Computed values

With SevenNet-0 (machine-learned potential), we obtain for a P atom occupying an O lattice site in Y3O (#167) (1 out of 8) a substitution energy of 3.4 eV.
Calculations on a Mg atom occupying an In lattice site in Hf5NbIn2 (#12) (1 out of 8) with r2SCAN+rVV10+SOC (remark: doubtful: it includes the strain energy of another functional's geometry) yield a substitution energy of 0.7 eV.
With LDA, we obtain for a Pb atom occupying an Al lattice site (site 2 of 3) in GaAlP2 (#5) (1 out of 9) (remark: doubtful: it includes the strain energy of another functional's geometry) a substitution energy of 2.6 eV.
With PET-OMat-S (machine-learned potential), we obtain for an In atom occupying an Ag lattice site in Ba2AgZn4Ge3 (#115) (1 out of 4) a substitution energy of -0.2 eV.